Calculations on a surface W atom (bonded to 10 W, and to N and C of the adsorbate; 0.1 Å above the adsorbate-free surface's top heavy atom) beside reacted Zr(NMe2)4 (split into C8H23N4Zr (on W) and H (on W)) on clean W(110) (0.88 nm⁻² coverage) with r2SCAN+rVV10 (remark: other products may be lower) yield a shortest bond length W-W of 2.69 Å, a longest bond length W-W of 3.18 Å, a bond length W-N (to the adsorbate) of 2.24 Å and a bond length W-C (to the adsorbate) of 2.36 Å.